Q: What does r2SCAN give for NaAuS2 (P4/mbm)?
A: The cell volume per atom is 21.5 Å3/atom.

Q: What does HSE06 give for potassium zinc indium selenide (KZn2InSe4) (I222)?
A: The cell volume per atom is 29.0 Å3/atom.

Task: estimate the HSE06 result for cubic LiLuC (F-43m).
Answer: m<sub>e</sub>* 0.77 mₑ

Q: What does PBEsol give for orthorhombic In<sub>2</sub>Ga<sub>3</sub>P<sub>2</sub>As<sub>3</sub> (Imm2) (+1% biaxial strain in the (001) plane) (remark: without LO-TO splitting)?
A: The highest phonon wavenumber at q = 0 (without LO–TO splitting) is 335 cm^-1.

Task: estimate the HSE06 result for orthorhombic Ca<sub>2</sub>PtZn (Amm2).
Answer: speed of sound (shear waves, polycrystal) 1.907 km s⁻¹ and θ<sub>D</sub> from elastic constants 216.7 K

Task: estimate the PBEsol result for monoclinic Cd<sub>3</sub>ZnHgSe<sub>4</sub>Te (Cm).
Answer: cell volume per atom 28.1 Å3/atom

Q: What does HSE06 give for orthorhombic TiTaNbAl<sub>9</sub> (Fmm2)?
A: The calculated bandgap energy is 0.00 eV.

Q: What does r2SCAN give for orthorhombic Zr<sub>2</sub>VWCo<sub>2</sub>Si<sub>4</sub> (C222)?
A: The formation energy is -0.47 eV atom⁻¹.

Task: estimate the PBEsol result for orthorhombic HfLuB<sub>4</sub> (Pmmm) (on the lattice of HfZrB4).
Answer: D(E) averaged from about 0.2 eV below to about 0.2 eV above E<sub>F</sub> 0.188 states/eV per atom

Task: estimate the MACE-MPA-0 (machine-learned potential) result for tetragonal Mg<sub>2</sub>Sc<sub>2</sub>Ni (I4/mmm).
Answer: cell volume per atom 20.4 Å3/atom

Q: What does r2SCAN give for cubic Al<sub>8</sub>P<sub>7</sub>As (F-43m)?
A: The calculated bandgap energy is 1.76 eV.

Q: What does r2SCAN give for Tl2HfCl2Br4 (C2/m)?
A: The calculated bandgap energy is 3.57 eV.

Task: estimate the PBEsol result for orthorhombic BeSiAs<sub>2</sub> (Pna2<sub>1</sub>).
Answer: formation energy -0.20 eV atom⁻¹

Q: What does r2SCAN give for Zn8S3Se5 (R3m)?
A: The cell volume per atom is 21.5 Å3/atom.

Q: What does PBEsol give for tetragonal Ti<sub>3</sub>Ru (P4/mmm)?
A: The room-temperature resistivity is 35.0 μΩ-cm.

Task: estimate the r2SCAN result for MgPtPd2 (P4/mmm) (+2% biaxial strain in the (001) plane).
Answer: unit-cell parameter a 4.031 angstrom, cell parameter along the c axis 3.779 angstrom, calculated density 11.69 g/cm3, mean NN distance 2.763 angstrom, minimum distance from Pt to its nearest neighbors 2.763 angstrom and largest Pt–ligand distance in the first coordination shell 2.850 angstrom

In experiments on unstrained SnO2 (rutile, P42/mnm), the band gap is 3.5 eV.
Task: estimate the r²SCAN0 result for rutile SnO2 (P42/mnm) (-1.2% biaxial strain in the (100) plane).
Answer: calculated bandgap energy 4.53 eV

Task: estimate the HSE06 result for monoclinic Cd<sub>3</sub>HgZn<sub>2</sub>Te<sub>5</sub>Se (Cm).
Answer: average distance from Te to its 4 nearest neighbors 2.774 angstrom and average distance from Se to its 4 nearest neighbors 2.653 angstrom

Task: estimate the PET-OMAD-S (machine-learned potential) result for tetragonal RbLiGa<sub>2</sub>S<sub>4</sub> (I-4) (remark: without LO-TO splitting).
Answer: highest phonon wavenumber at q = 0 (without LO–TO splitting) 356 cm^-1

Q: What does N12 give for tetragonal Cu<sub>2</sub>InGaTe<sub>4</sub> (I-42m) (+1% biaxial strain in the (001) plane) (remark: without LO-TO splitting)?
A: The highest phonon wavenumber at q = 0 (without LO–TO splitting) is 208 cm^-1.

Q: What does EAM (force field) give for monoclinic TiNiPt<sub>3</sub> (Cm)?
A: The Hill shear modulus is 62.04 GPa, the VRH Young's modulus is 171.2 GPa, the highest Gamma-point phonon wavenumber of the calculated cell is 261.8 cm^-1, the alloy formation enthalpy from the I4/m parent compounds TiNi<sub>4</sub> and TiPt<sub>4</sub> is -82.17 meV per atom, the Poisson's ratio (Voigt–Reuss–Hill average) is 0.379 and the aggregate compressional wave velocity V<sub>P</sub> is 4.480 km s⁻¹.

Q: What does LDA give for rhombohedral SrCa<sub>3</sub>Mg<sub>6</sub>Ga<sub>2</sub> (R3m)?
A: The formation energy is -0.22 eV atom⁻¹.

Q: What does SevenNet-l3i5 (machine-learned potential) give for orthorhombic CuNi<sub>3</sub> (Fmmm)?
A: The highest Gamma-point phonon wavenumber of the calculated cell is 287.6 cm^-1.

Task: estimate the HSE06 result for tetragonal In<sub>4</sub>PN<sub>2</sub>Sb (P-4m2) (remark: without LO-TO splitting).
Answer: highest phonon wavenumber at q = 0 (without LO–TO splitting) 470 cm^-1

Q: What does r2SCAN give for monoclinic BaCF (C2/m) (+2.4% biaxial strain in the (001) plane, other dimensions held)?
A: The mean NN distance is 2.185 angstrom, the minimum distance from Ba to its nearest neighbors is 2.650 angstrom and the largest Ba–ligand distance in the first coordination shell is 3.030 angstrom.

Task: estimate the r2SCAN result for tetragonal Cs<sub>2</sub>GeF<sub>4</sub>Br<sub>2</sub> (I4/mmm).
Answer: formation energy -2.45 eV atom⁻¹

Q: What does HSE06 give for orthorhombic Ti<sub>3</sub>NbSi<sub>2</sub> (Cmmm)?
A: The D(E) averaged from about 0.2 eV below to about 0.2 eV above E<sub>F</sub> is 0.574 states/eV per atom.

Q: What does r²SCAN+rVV10 give for hexagonal W<sub>3</sub>MoSe<sub>8</sub> (P-6m2) (remark: without LO-TO splitting)?
A: The highest phonon wavenumber at q = 0 (without LO–TO splitting) is 355 cm^-1.

Q: What does r2SCAN give for Zn2SeTe (P-4m2) (+1% uniaxial strain along [001])?
A: The strain-induced change in total energy is 0.698 meV per atom and the uniaxial stress (tension positive) is 0.446 GPa.

Task: estimate the r²SCAN+D3(BJ) result for Lu3H3I2ClBr3 (Cm).
Answer: calculated bandgap energy 3.81 eV

Task: estimate the HSE06 result for rhombohedral GaAl<sub>2</sub>BAs<sub>4</sub> (R3m).
Answer: calculated bandgap energy 1.03 eV

Task: estimate the PBEsol result for tetragonal Mg<sub>4</sub>GaSn (P4/mmm).
Answer: incompressibility 44 GPa